First-principles data

unsupported 4-cation-layer HfO2 (100) slab cleaved from the tetragonal P42/nmc phase, indexed with a = 3.6 Å, b = 3.6 Å, c = 5.2 Å, no adsorbates | r2SCAN on r2SCAN+rVV10 geometries (remark: not checked against measurements; the film left that phase as it relaxed, and what it became depends on the search) | slab energy in excess of the bulk crystal divided by the total area of both surfaces: 1.269 J m⁻² | total energy relative to the bulk m-phase (P21/c): 875.5 meV per cation | magnitude of the vacuum potential step across the slab: 0.00 eV
polar o-phase (Pca21) Hf0.5Zr0.5O2 (101) film with 8 layers of metal ions and vacuum on both sides, c is the polar axis, cation planes alternate between Hf and Zr, per 1×2 cell of 74 Å²: 1 × F⁻ addition on the positive surface, 1 × O-to-F exchange on the negative surface | LDA on r2SCAN+rVV10 geometries (remark: not checked against measurements; includes the effect of the field from its faces' net charge) | slab excess energy over the bulk crystal and isolated HF and H2O at 0 K, divided by the combined area of both faces: 1.551 J m⁻² | E − E_ref (ref.: bulk monoclinic P21/c with isolated HF and H2O at 0 K): 488.8 meV per cation | reaction energy per pair of surface charges added to the bare film, consuming HF and releasing H2O (negative = favorable): -4.634 eV